Calculated properties

crystal, space group, functional, volume [Å3/atom]
Ba₂Mg₃Si₄, C2/m, DFT-r2SCAN, 24.2
KAlTe2, I4/mcm, DFT-r2SCAN, 32.8
Ca₆ZrO₈, Fm-3m, DFT-HSE06, 14.5
Ca₂Co₄Ge₃P, P4mm, DFT-r2SCAN, 15.5
Fe₃Ge₂, R-3m, DFT-r2SCAN, 13.8
Zn₃Al₂Se₆, C2, r²SCAN+rVV10, 23.3
AgZnGaTe₃, Cm, HSEsol, 29.1
Y₂In₂Se, R-3m, DFT-r2SCAN, 28.0